Simulation summary

DFT (r2SCAN) run on CdSnSb2 (P3m1, #156) finished: calculated VBM–CBM gap = 0.00 eV
DFT (PBEsol) run on pyrite-type MgTe2, under biaxial strain of -0.75% in the (111) plane finished: calculated VBM–CBM gap = 1.04 eV